DFT results

| crystal | symmetry | theory | remark | result |
|---|---|---|---|---|
| Rb2TlGaSe6 | Cm | PET-OMat-S (machine-learned potential) | doubtful: it relaxed to a cell whose proportions differ from the given one's by over 8% | lowest optical phonon at the zone centre (negative if imaginary) -62.27 cm⁻¹ |
| A15 V<sub>3</sub>Pt | Pm-3n | PET-OMat-S (machine-learned potential) | - | formation energy -0.43 eV/atom |